Computed values

* Hf2GeSiO8 in C2/m, no. 12: DFT-LDA electron effective mass m* 0.42 m0
* GaB5N5P in P3m1, no. 156, ε_biax = -1.2% in the (0001) plane: PET-OMat-S (machine-learned potential) elastic strain energy 3.796 meV atom⁻¹, mean biaxial stress (tension positive) -6.640 GPa
* NbZrTaS6 in P3m1, no. 156: DFT (PBE) theoretical density 5.698 g/cm³, nearest-neighbor distance averaged over all atoms 2.541 angstrom, a 4.507 angstrom, lattice parameter c 9.234 angstrom, average first-shell bond length around the S site 2.824 angstrom
* Ti2W3Cu in C2, no. 5, under 3 GPa: DFT-LDA cell volume per atom 15 Å3/atom
* Al4P2AsSb in Pmm2, no. 25, ε_biax = -3% in the (010) plane: DFT (PBEsol) a 3.904 angstrom, lattice constant b 8.240 angstrom, lattice parameter c 5.511 angstrom, theoretical density 3.433 g/cm³, nearest-neighbor distance averaged over all atoms 2.400 angstrom, shortest Al–X distance (X in the first shell) 2.359 angstrom
* In6P5As in C222, -1.2% biaxial strain in the (001) plane: DFT (PBEsol) electron effective mass m* 0.04 m0
* MnSeO4 in Cmcm, no. 63, ↑↓↑↓ spin stacking of (001) planes: WC maximum atom-resolved spin moment 4.337 Bohr magnetons; vs observed: MnSeO4 (α, NiSO4 type, Cmcm): ordered moment 4.76 μB (for Mn, 5 K, neutron diffraction)
* TaZrN2 in P4/mmm, no. 123: MACE-MPA-0 (machine-learned potential) E_f -1.3 eV per atom
* Rb4ZrPtBr12 in P-3m1, no. 164: SevenNet-0 (machine-learned potential) (remark: without LO-TO splitting) ω_max(Γ) 200 cm-1
* InAl3O6 in R3, no. 146: MACE-MPA-0 (machine-learned potential) (remark: without LO-TO splitting) ω_max(Γ) 692 cm-1
* W2GeSi3 in Cm, no. 8, -1% uniaxial strain parallel to [001]: r2SCAN meta-GGA elastic strain energy 1.680 meV atom⁻¹, uniaxial normal stress (compression negative) -3.906 GPa
* BaSiSO6 in F-43m: DFT (PBEsol) E_f -1.4 eV per atom